Calculated properties

initially clean Al(110) after adsorption of 13.3 I atoms per nm², reaction I(g) → I(surface), 0.90 nm² surface cell by r2SCAN+rVV10 (remark: this method missed its lab check; a rebuilt layer, which a real surface needn't reach) => mean differential reaction energy over the range from zero to this coverage -2.25 eV
bare β-Si3N4 (10-10) surface, surface Si atom (bonded to 3 N, and to Cl of the adsorbate; 0.4 Å above the adsorbate-free surface's top heavy atom; Si-N 1.71 to 1.72 Å, Si-adsorbate Cl 2.06 Å; one of 2 alike) beside reacted HfCl4 (split into Cl2Hf (on N and Si) and 2 × Cl (on Si)), coverage = 0.76/nm2 by r2SCAN on r2SCAN+rVV10 geometries (remark: other products may be lower) => atoms-in-molecules (AIM) charge on Si in the ground state 3.05 e, q_Bader(Si) with the core hole (hole charge included) 2.91 e, spread of initial-state Si 2p3/2 binding-energy shifts over like sites (maximum minus minimum) 0.18 eV
interstitial nitrogen at the Σ3 (111)[1-10] symmetric tilt grain boundary in RuAl with the CsCl structure, segregant areal density 3.24 nm^-2 by LAK + Landauer transport (remark: the same calculation in r2SCAN missed its lab check on pure metals' clean boundaries; the solute hardly binds there; the solute's site lies off the boundary plane; the functionals differ widely on the added resistance; may not be converged) => excess specific resistance relative to the clean boundary -0.060 fΩ m², RA 1.47 fΩ m², electron reflection coefficient R (mean) 67.1 %, Landauer conductance per unit area 0.4575 ×10¹⁵ S/m²
O in place of one Ni atom 4.3 Å below the Al-terminated NiAl(100) surface, O relaxes off the site by RPBE on rescaled rev-vdW-DF2 geometries (remark: the same calculation in rev-vdW-DF2 missed its lab check on pure metals; the clean slab may be magnetic) => ΔE_subst with H2O(g) → O + H2(g) as the O source and ferromagnetic Ni(s) as the Ni sink 1.54 eV
monoclinic (P21/c) Hf0.5Zr0.5O2 with Ga on 12.5% of the cation sites and Ta on 12.5% of the cation sites, stress-free, one quasi-random Hf12Zr12Ga4Ta4O64 cell by r2SCAN+rVV10 => effective coordination number of tantalum 6.4, average bond length of Ta 2.031 angstrom, effective coordination number of oxygen 3.3, average bond length of O 2.097 angstrom
a shorted capacitor of wurtzite AlN (0001) between N-ended MoN(0001) electrodes, 8 cation planes thick, NiAs-type MoN strained to fit the film, abrupt single-domain model by r2SCAN+rVV10 (remark: not checked against measurements; an electrode reconstructed) => out-of-plane electric field Ez inside the film (negative if antiparallel to P) 4.4 MV/cm
SiHF3(ads) on CoSi(100) with Co/Si termination by optB88-vdW//rev-vdW-DF2 (remark: the same calculation in rev-vdW-DF2 missed its lab check) => Ead (negative = bound) -1.15 eV, formation energy (gas-phase references: HF, SiH4, H2) -5.22 eV
gas-phase dissociation HfCl2(OiPr) → HfCl2 + OiPr by r2SCAN-D4//ωB97X-D3(BJ) (remark: not checked against measurements) => 0 K bond dissociation energy 5.42 eV
the gas-phase dissociative electron attachment e⁻ + TMDSO → (CH3)2SiHOSiH(CH2)CH3 + H⁻, parent molecule: 1,1,3,3-tetramethyldisiloxane by ωB97M-V//ωB97X-D3(BJ) (remark: not checked against measurements) => thermochemical threshold Eth(0 K) 3.56 eV
hafnon (hafnium(IV) silicate), vacancy on the O sublattice (V_O), total magnetic moment 0 μB for q = 0 and 1 μB for q = -1 by DD-r2SCAN + one-dimensional multiphonon theory with HSE06 coupling (remark: one charge is never the lowest (negative U); the carrier changes its orbital on the way; from an extrapolated curve; near or past the s-wave limit, so it only shows fast capture; depends on where the coupling is taken; such values missed their lab check badly, and real capture can be far faster) => electron capture cross section by direct multiphonon emission at 300 K for the defect in charge state 0 3.4e-14 cm²
TiO2 (anatase, 8 f.u.) with Ti partially replaced by 1 Lu and 1 Ta, lowest-energy configuration in the search, zero-stress geometry, symmetry P2, a ≤ b along the parent anatase axes, single-domain crystal at constant strain, 0 K by r2SCAN+rVV10 with PBEsol's Born charges and ε∞ (remark: this method missed its lab check; functionals disagree over twofold along one direction; functionals disagree on whether it's polar; the cell is polar, so this may be a frozen ferroelectric's response; its symmetry isn't settled) => mean zero-frequency dielectric permittivity ε(0) 52.1, total (electronic + ionic) dielectric constant along a 66.0, static dielectric constant along b 66.0, static permittivity εc 24.1
the gas-phase dissociative electron attachment e⁻ + GaMe3(NHMe2) → GaMe2(NHMe2) + CH3⁻ by PBE0-D3(BJ)//ωB97X-D3(BJ) (remark: not checked against measurements) => thermochemical threshold Eth(0 K) 3.32 eV